formula & symmetry & system & functional & remark & result \\
\hline
PtNi$_5$Al$_6$ & Cmmm & (010) surface, 18.5 Å film & DFT (PBEsol) & - & work function φ 4.82 eV \\
Sc$_2$NbVO$_8$ & Amm2 & - & WC & doubtful & harmonic average of the effective mass of holes over crystal directions 2.490 m_0 \\
TaNb3C2N2 & P-6m2 & (11-20) surface, 6.0 Å film & HSE06 hybrid DFT & - & near-Fermi-level density of states (DOS, window half-width ≈ 0.2 eV) 0.370 states/eV per atom \\
CoSn$_4$ & Ccce & (010) surface, 5.7 Å film & vdW-DF3-opt1 & doubtful & near-Fermi-level density of states (DOS, window half-width ≈ 0.2 eV) 0.635 states/eV per atom \\
orthorhombic MnNiGe & - & neutral Ni vacancy ($\mathrm{V_{Ni}}$), 24-atom cell, from the pure elements & r²SCAN+rVV10 & doubtful: it includes the strain energy of another functional's geometry & formation energy 1.19 eV \\
InBiTe$_2$ & R3m & (11$\bar{2}$0) surface, 6.6 Å film & HSE06 hybrid DFT & - & E$_{vac}$ − E$_{VBM}$ 4.67 eV \\
Ge$_8$SiC & Imm2 & - & HISS & - & near-Fermi-level density of states (DOS, window half-width ≈ 0.4 eV) 0.012 states/eV per atom \\
Ca$_3$WN$_3$ & P6$_3$/m & (0001) surface, 10.0 Å film & DFT-LDA & - & near-Fermi-level density of states (DOS, window half-width ≈ 0.2 eV) 0.438 states/eV per atom \\